r2SCAN predicts that Ir7TcN16 (P1) has a theoretical density of 12.53 g/cm^3, a formation energy ΔEcp relative to the most competing phases of 346 meV atom⁻¹ and a cohesive energy of 5.22 eV/atom. an estimate of Ce³⁺'s light (r2SCAN+U ΔSCF and a learned potential's force constants) gives Ba5Sc6O14 (Cmc21) an estimated Stokes shift of the Ce³⁺ emission of 0.77 eV and a predicted full width at half maximum of each of the two Ce³⁺ emission sub-bands at 300 K of 346 meV.